DFT results

CaScSe2 (P4/nmm)
functional: r2SCAN
Drude plasma energy ħΩ_p: 3.19 eV
rms band velocity at the Fermi level: 5.08 ×10⁵ m/s
electrical resistivity times electron MFP: 25.7 ×10⁻¹⁶ Ω m²
smallest principal plasma frequency: 0.82 eV
Drude plasma energy (maximum over directions): 3.86 eV
ρ$_{0λ}$ along the best axis: 17.8 ×10⁻¹⁶ Ω m²

Ca$_2$FeNi$_3$As$_4$ (P-4m2)
functional: r2SCAN
K$_0$: 102 GPa